Simulation summary

Within r²SCAN on HSE06 geometries, a vacant Si site in ZrSiO4 (I4_1/amd) (charge -1, spin 1/2, about C1 symmetry, nucleus: Zr with 8 O at 1.98 to 2.39 Å, 3.21 Å from the atom with the most spin) (remark: the state is in doubt) is found to have an e²qQ/h (⁹¹Zr) of 27.4 MHz and a net spin within the atom's Voronoi cell of -0.003 electrons. an overlayer of C atoms on the mixed Mo/Si termination of tetragonal MoSi2(110) (lateral cell area: 1.25 nm²) was studied in r²SCAN+rVV10//rev-vdW-DF2 (remark: not checked against measurements; lies above a mixture of thinner and denser layers in rev-vdW-DF2), where its integral formation energy per adsorbate at 4.8 nm⁻², CH4(g)/H2(g) references equals 2.09 eV.